Calculated properties

Q: What does r2SCAN give for ThOsTe3 (space group Cmcm)?
A: The theoretical density is 10.36 g/cm³, the decomposition energy ΔEd (compound minus competing phases) is 208 meV per atom and the E_coh per atom is 4.90 eV atom⁻¹.

Task: estimate the r2SCAN result for witherite (BaCO3) (space group Pnma).
Answer: theoretical density 4.29 g/cm³, decomposition energy ΔEd (compound minus competing phases) -391 meV per atom and E_coh per atom 6.09 eV atom⁻¹
When it is measured, the density is 4.308 g/cm³.

Task: estimate the r2SCAN+rVV10 result for LiTl2ScCl6 (space group R-3).
Answer: volume per atom 24 Å³ per atom

Q: What does r2SCAN give for Ca3Cu4Cd4 (space group I-43m)?
A: The net spin moment is 0.0 μB per atom.

Q: What does HSE06 give for Cs2BrClF2 (space group Cmcm)?
A: The calculated smallest valence-to-conduction band separation at the same k-point is 4.37 eV.

Task: estimate the r2SCAN+rVV10 result for KPb (space group R-3m).
Answer: theoretical density 5.35 g/cm³, decomposition energy ΔEd (compound minus competing phases) 221 meV per atom, E_coh per atom 2.14 eV atom⁻¹ and electronic DOS g(EF) 0.09 per eV per atom

Q: What does r2SCAN give for CrNbN2 (space group P6_3/mmc)?
A: The volume per atom is 10 Å³ per atom.

Task: estimate the r2SCAN result for ordered Na0.5Li0.5Hg (space group Fm-3m).
Answer: calculated energy band gap 0.0 eV

Task: estimate the r2SCAN result for PdH (palladium hydride) (space group P6_3/mmc).
Answer: E_form 0.0 eV atom⁻¹

Q: What does r2SCAN+rVV10 give for Sr3In2P4 (space group Pnnm)?
A: The relative coherence contribution to the lattice thermal conductivity at 300 K (dispersion-corrected r2SCAN) is 5 %, the mean phonon Γ/ω (r2SCAN+vdW, 300 K) is 1.6 %, the phonon MFP at 50% of cumulative κL at 300 K from the Boltzmann transport equation with r2SCAN is 36.4 nm, the average lattice thermal conductivity κL at 300 K without isotope scattering (Boltzmann transport equation, r2SCAN) is 2.94 W/mK, the four-phonon scattering fraction for heat-carrying modes at 300 K from the Boltzmann transport equation with r2SCAN is 10 % and the maximum directional lattice thermal conductivity at 300 K from the Boltzmann transport equation with r2SCAN is 4.65 W/mK.

Task: estimate the PBEsol result for UIr3 (space group Pm-3m).
Answer: E_form -0.6 eV atom⁻¹

Q: What does r2SCAN give for Rb2Ag3P2 (space group P-3m1)?
A: The net spin moment is 0.0 μB per atom.

Task: estimate the G₀W₀@r2SCAN result for Sr2BiTaO6 (space group P2_1/c) (start: r²SCAN).
Answer: minimum direct G0W0 band gap (r2SCAN starting point) 4.02 eV and direct QP gap minus fundamental QP gap (G_0W_0 from r2SCAN) 0.13 eV

Task: estimate the r2SCAN+rVV10 result for Sr4H4I3Br (space group P4mm).
Answer: volume per atom 25 Å³ per atom

Task: estimate the r2SCAN+rVV10 result for K2GeBr2Cl2 (space group Pbam).
Answer: theoretical density 2.96 g/cm³, decomposition energy ΔEd (compound minus competing phases) 70 meV per atom and E_coh per atom 3.15 eV atom⁻¹

Task: estimate the PBEsol, harmonic result for NaN3 (space group I4/mcm) (element: Na).
Answer: DFT-PBEsol per-axis ⟨u²⟩^(1/2) of Na at T = 298 K 0.154 Å